DFT results

Compound; Space group; System; Method; Result
InSn; No. 123; 1 + 1 superlattice; HSE06; near-Fermi-level density of states (DOS, window half-width ≈ 0.4 eV) 0.425 states/eV per atom
LaCoInGaBi; No. 47; 1 + 1 superlattice; PBEsol; "near-Fermi-level density of states (DOS, window half-width ≈ 0.4 eV) 0.608 states/eV per atom; Voigt–Reuss–Hill shear modulus 33.04 GPa; Young's modulus E in the Hill approximation 86.22 GPa; highest Gamma-point phonon wavenumber of the calculated cell 329.7 cm^-1; Voigt-Reuss-Hill Poisson ratio ν_VRH 0.305; longitudinal sound velocity v_l (polycrystalline) 3.736 km s⁻¹"
In2Al2N3As; No. 156; -; r2SCAN; near-Fermi-level density of states (DOS, window half-width ≈ 0.4 eV) 0.067 states/eV per atom
Ti4InPb; No. 38; 1 + 1 superlattice; r2SCAN; near-Fermi-level density of states (DOS, window half-width ≈ 0.4 eV) 1.003 states/eV per atom
ordered Mo0.5W0.5Pt2; No. 47; 1 + 1 superlattice; LDA; near-Fermi-level density of states (DOS, window half-width ≈ 0.4 eV) 0.561 states/eV per atom
BaSrNi2S6; No. 187; 1 + 1 superlattice; OFR2; near-Fermi-level density of states (DOS, window half-width ≈ 0.4 eV) 0.434 states/eV per atom
ordered Ta0.5Nb0.5S2; No. 164; 1 + 1 superlattice; LDA+SOC; near-Fermi-level density of states (DOS, window half-width ≈ 0.4 eV) 0.507 states/eV per atom
HfZrW2Si2; No. 42; -; r2SCAN+SOC; near-Fermi-level density of states (DOS, window half-width ≈ 0.4 eV) 0.598 states/eV per atom
AgIn2; No. 194; -; PBEsol; near-Fermi-level density of states (DOS, window half-width ≈ 0.4 eV) 0.343 states/eV per atom
CrMoB; No. 127; 1 + 1 superlattice; LDA; near-Fermi-level density of states (DOS, window half-width ≈ 0.4 eV) 0.767 states/eV per atom
TlSnBi; No. 156; -; optB86b-vdW; near-Fermi-level density of states (DOS, window half-width ≈ 0.4 eV) 0.499 states/eV per atom
PdPtNi2Ge2; No. 99; 1 + 1 superlattice; LDA; near-Fermi-level density of states (DOS, window half-width ≈ 0.4 eV) 0.244 states/eV per atom
Lu4Sb2BiAs; No. 166; 1 + 1 superlattice; SOGGA11; near-Fermi-level density of states (DOS, window half-width ≈ 0.4 eV) 0.157 states/eV per atom
Mn2CoRhZn4; No. 123; 1 + 1 superlattice; r2SCAN; "near-Fermi-level density of states (DOS, window half-width ≈ 0.4 eV) 0.419 states/eV per atom; spin polarization near the Fermi level -34.11 %; maximum local spin moment 3.993 Bohr magnetons; local orbital moment on the most magnetic species 0.003 Bohr magnetons"
Y10BC; No. 10; 1 + 1 superlattice; vdW-DF-C09; near-Fermi-level density of states (DOS, window half-width ≈ 0.4 eV) 1.405 states/eV per atom
lautite (CuAsS); -; -; MS2; near-Fermi-level density of states (DOS, window half-width ≈ 0.4 eV) 0.072 states/eV per atom
HfZrTiAlN; No. 51; 2 + 2 superlattice; PBEsol; near-Fermi-level density of states (DOS, window half-width ≈ 0.4 eV) 0.568 states/eV per atom
BaSrMgZnN; Pmm2; 2 + 2 superlattice; EV93; near-Fermi-level density of states (DOS, window half-width ≈ 0.4 eV) 0.657 states/eV per atom
Zr2CuAsP; No. 156; 4 + 4 superlattice; AM05; near-Fermi-level density of states (DOS, window half-width ≈ 0.4 eV) 0.459 states/eV per atom
Fe3AlSiGe; No. 123; 1 + 1 superlattice; r2SCAN; near-Fermi-level density of states (DOS, window half-width ≈ 0.4 eV) 0.594 states/eV per atom
VSb; P6/mmm; -; r2SCAN-L; near-Fermi-level density of states (DOS, window half-width ≈ 0.4 eV) 0.833 states/eV per atom
NbPt; Pmma; -; PBEsol; near-Fermi-level density of states (DOS, window half-width ≈ 0.4 eV) 0.802 states/eV per atom
CdZn2BiSb; P3m1; 3 + 3 superlattice; r2SCAN; near-Fermi-level density of states (DOS, window half-width ≈ 0.4 eV) 0.266 states/eV per atom
ordered Al0.5Ga0.5Te; No. 129; 2 + 2 superlattice; PBEsol; "near-Fermi-level density of states (DOS, window half-width ≈ 0.4 eV) 0.409 states/eV per atom; Voigt–Reuss–Hill shear modulus 25.19 GPa; Young's modulus E in the Hill approximation 65.90 GPa; Voigt-Reuss-Hill Poisson ratio ν_VRH 0.308; longitudinal sound velocity v_l (polycrystalline) 3.891 km s⁻¹; v_t (polycrystal) 2.050 km s⁻¹"